Computed values

We ran PET-OMAD-S (machine-learned potential) on Sr2Sn2Bi (Cmmm) and found that its lowest optical-branch frequency at the BZ center (negative for an imaginary mode) is 15.32 cm^-1.

When monoclinic La-Ag-Cu compound LaAgCu (#12) is calculated with PET-OMAD-S (machine-learned potential), the lowest optical-branch frequency at the BZ center (negative for an imaginary mode) is 81.95 cm^-1.

When hexagonal Ba3SnN (barium tin nitride) (#194) is calculated with PET-OMAD-S (machine-learned potential), the lowest optical-branch frequency at the BZ center (negative for an imaginary mode) is 28.91 cm^-1.

When monoclinic V-Pd compound V2Pd5 (#15) is calculated with PET-OMat-S (machine-learned potential), the lowest optical-branch frequency at the BZ center (negative for an imaginary mode) is 82.87 cm^-1.

When tetragonal Co-Pt-Ni compound Co4Pt5Ni4 (#87) is calculated with MACE-MPA-0 (machine-learned potential), the lowest optical-branch frequency at the BZ center (negative for an imaginary mode) is 79.69 cm^-1.

When monoclinic NbPtGe (niobium platinum germanide) (#11) is calculated with PBEsol, the lowest optical-branch frequency at the BZ center (negative for an imaginary mode) is 54.09 cm^-1.

We ran PBEsol on tetragonal Ir-Cu compound Ir8Cu (#139) and found that its lowest optical-branch frequency at the BZ center (negative for an imaginary mode) is 108.8 cm^-1.

When hexagonal Sr-Mg-Zn compound SrMgZn (#187) is calculated with MACE-MPA-0 (machine-learned potential), the lowest optical-branch frequency at the BZ center (negative for an imaginary mode) is 83.45 cm^-1.